Calculated properties

Within PBE0-D3(BJ)//ωB97X-D3(BJ), the gas-phase DEA reaction BCl2(NH3) + e⁻ → BCl(NH3) + Cl⁻ (remark: not checked against measurements) is found to have a reaction threshold energy from thermochemistry at 0 K of 1.04 eV.
Within r2SCAN-D4//ωB97X-D3(BJ), the gas-phase dissociative ionization e⁻ + Ir(iPr-amd)(CO)2 → Ir(iPr-amd)(CO)⁺ + CO + 2 e⁻ (iPr-amd: N,N'-diisopropylacetamidinato) (remark: not checked against measurements) is found to have a reaction threshold energy from thermochemistry at 0 K of 9.62 eV.
Within B2GP-PLYP-D3(BJ)//ωB97X-D3(BJ), the EI fragmentation pathway PdO + e⁻ → Pd⁺ + O + 2e⁻ (gas phase) (remark: not checked against measurements; includes a large, rough spin-orbit shift) is found to have a reaction threshold energy from thermochemistry at 0 K of 10.37 eV.
Within PBE0-D3(BJ)//ωB97X-D3(BJ), the gas-phase dissociative ionization e⁻ + MoF5(NHMe) → MoF4(NHMe)⁺ + F + 2 e⁻ (remark: not checked against measurements) is found to have a reaction threshold energy from thermochemistry at 0 K of 12.25 eV.
Within B2GP-PLYP-D3(BJ)//ωB97X-D3(BJ), Cl atom elimination from SbFCl upon gas-phase electron capture to leave the SbF⁻ anion (remark: not checked against measurements) is found to have a reaction threshold energy from thermochemistry at 0 K of 2.06 eV.
Within ωB97M-V//ωB97X-D3(BJ), the gas-phase dissociative ionization e⁻ + Mo(O)HCl → Mo(O)H⁺ + Cl + 2 e⁻ (remark: not checked against measurements) is found to have a reaction threshold energy from thermochemistry at 0 K of 12.54 eV.
Within ωB97M-V//ωB97X-D3(BJ), the gas-phase ion-pair formation e⁻ + RuCpEt(CO)2 → RuCpEt(CO)⁻ (rearranged) + CO⁺ + e⁻ (remark: not checked against measurements) is found to have a reaction threshold energy from thermochemistry at 0 K of 14.89 eV.
Within B2GP-PLYP-D3(BJ)//ωB97X-D3(BJ), the gas-phase DEA reaction RuH(PF3)4 + e⁻ → Ru(PF3)4 + H⁻ (remark: not checked against measurements) is found to have a reaction threshold energy from thermochemistry at 0 K of 2.08 eV.